DFT results

1. As1 Cu1 Sb1 Te1 (space group R-3m): r2SCAN+rVV10 average Bader volume per Cu atom 13.9 Å3, average Bader volume per Sb atom 29.0 Å3, average Bader volume per As atom 29.3 Å3, average Bader volume per Te atom 31.4 Å3
2. Na8As2Se (space group C2/m): r2SCAN + SOC spin splitting of the valence band 0.00 meV, valence-band spin-splitting strength αv 0.00 eV Å, spin splitting ΔCB 0.00 meV, conduction band spin splitting parameter αc 0.00 eV Å
3. Cs2 Ga1 Li3 O4 (space group Ibam): r2SCAN hole effective mass along the b axis 5.7 m₀, hole effective mass along the c axis 6.3 m₀, hole effective mass along a 6.5 m₀
4. Ag2 Al7 Ba3 (space group R-3m): r2SCAN real permittivity ε′ at 633 nm -4.9, optical dielectric constant (imaginary part, 633 nm) 21
5. C17H18O3 (space group P-1): r2SCAN+rVV10 average Bader volume per C atom 9.7 Å3, average Bader volume per H atom 6.4 Å3, average Bader volume per O atom 16.5 Å3
6. Au1 Cs1 O8 Se2 (space group C2/m): r2SCAN EFG tensor eigenvalue Vzz for Cs 9.59 ×10²¹ V/m², electric field gradient asymmetry η at the cesium nucleus 0.01, magnitude of CQ(Cs) 0.795 MHz, highest-frequency Cs NQR line 0.170 MHz, EFG tensor eigenvalue Vzz for Se -12.1 ×10²¹ V/m², electric field gradient asymmetry η at the selenium nucleus 0.46
7. Al3 Cu1 Pd2 (space group P4/mmm): r2SCAN ratio of absorption cross-section to particle volume for a small sphere suspended in water at wavelengths of 400 to 700 nm 20 μm²/μm³, ratio of absorption cross-section to particle volume for a small sphere suspended in water at wavelengths of 700 to 1350 nm 5.0 μm²/μm³
8. Ag1 Cl1 Te1 (space group C2/m): r2SCAN+rVV10 EFG tensor eigenvalue Vzz for Ag 11.5 ×10²¹ V/m², electric field gradient asymmetry η at the silver nucleus 0.24, EFG tensor eigenvalue Vzz for Te 39.0 ×10²¹ V/m², electric field gradient asymmetry η at the tellurium nucleus 0.59, EFG tensor eigenvalue Vzz for Cl -7.53 ×10²¹ V/m², electric field gradient asymmetry η at the chlorine nucleus 0.39
9. NaPtO3 (space group R-3): r2SCAN free-carrier plasma frequency 0.58 eV, Fermi velocity vF (rms) 1.79 ×10⁵ m/s, figure of merit ρ0λ 293 ×10⁻¹⁶ Ω m², minimum plasma frequency 0.09 eV, plasma frequency along the direction where it is highest 0.71 eV, ρλ product along the best axis 198 ×10⁻¹⁶ Ω m²
10. Bi2 Se2 Te1 (space group Immm): r2SCAN+rVV10 compression modulus 29 GPa
11. CuPt-ordered GaAs0.5P0.5: r2SCAN G-modulus 52.5 GPa, modulus of elasticity in tension 129 GPa, Poisson's coefficient ν 0.23, crystal density 4.74 g/cm³, modulus of hydrostatic compression 79.6 GPa, universal anisotropy index (5G_V/GR + KV/KR − 6) 0.42
12. Au2 Mg4 Sr1 (space group P42/mnm): r2SCAN ε″ (interband, 3 eV) 5.4, ε″ (interband, 5 eV) 2.7